First-principles data

Formula, Symmetry, Method, Remark, "Energy of mixing ΔE_mix (reference states: Ag2InBS4 and Au2InBS4, both in space group I-4) [meV/atom]"
AgAuInBS4, I-4, GGA-PBEsol, doubtful: the cell and its end members may not have kept one structure, -1.477